First-principles data

In8P3As5 in Pm, Pm order with 50% unlike pairs | MACE-MPA-0 (machine-learned potential) | ΔE relative to the Pm ordered structure (46% unlike pairs) -4.160 meV/atom